Simulation summary

With GW (G0W0 from r2SCAN), we obtain for Bi2OS2 (Cmc21) an optical transition energy (median) of 4.485 eV.
With HSE06, we obtain for a neutral Ru vacancy (site 1 of 4) in Nb3Ru7Ir2 (P-4m2) (48-atom cell, from the pure elements) (remark: doubtful: it includes the strain energy of another functional's geometry) a formation enthalpy of 2.81 eV.